First-principles data

We ran TASK on r2SCAN+rVV10 geometries on a polar tetragonal (P4mm) BaTiO3(001) slab between the (001) faces of two short-circuited platinum electrodes (17 cation planes thick, ending in BaO, fcc Pt strained to fit the film, abrupt single-domain model) (remark: the same calculation in HSE06 missed its lab check) and found that its n-type SBH (polarization away from the interface) is 0.76 eV, its electron barrier Φe at the interface with positive bound polarization charge is 1.27 eV, its Schottky barrier for holes ΦBp (P away from the contact) is 1.87 eV and its hole Schottky barrier height with polarization pointing toward the interface is 1.36 eV.